According to r²SCAN, TiYSbO6 (P312) has a magnetic moment per atom of 0.00 μB/atom.

At the r²SCAN level, Th2Zn17-type Al2Fe15Sm2 (remark: 4f moments left out) shows a maximum on-site magnetic moment of 2.81 μB, a volume magnetization μ0M of 1.59 T, a magnitude of the spin polarisation P at the Fermi energy of 51 % and a ferromagnetic stabilization energy relative to the lowest competing magnetic order of 105 meV per magnetic atom.

According to r²SCAN, Y4AuGa12 (Im-3m) has a magnetic moment per atom of 0.00 μB/atom.

According to r²SCAN+U, Fe7O8 (P-1) has a stabilization energy of the most stable spin configuration found, collinear or not, relative to the trial's own configuration of 1.5 meV per magnetic atom, an energy lowering due to spin noncollinearity with the structure frozen of 0.0 meV per magnetic atom, an energy gain of noncollinear order over the lowest collinear state of 0.0 meV per magnetic atom, an E(lowest coplanar or collinear) − E(noncoplanar) of 0.0 meV per magnetic atom, an EFM − E_min (minimum over collinear and non-collinear orders) of 43 meV per magnetic atom and a magnetisation with non-collinear order allowed of 0.00 T.